Computed values

Q: What does r2SCAN+rVV10 give for the reaction Si-C + HBr → Si-Br + H-C of one molecule with one Si-C bond in H-free a-SiO_xC_y with 9 at.% C (cell composition Si₄₂C₁₀O₆₄) (at one 1.89 Å bond picked as typical, with the attacked Si bonded to 3 O and 1 C, and the leaving C to 4 Si at angles of 107°, 114° and 117° to the bond, before the molecule comes) (remark: the glass is a bond-switching model)?
A: The Bader atomic charge Q of the attacked silicon centre is 3.14 e and the atoms-in-molecules (AIM) net charge of the leaving carbon is -2.74 e.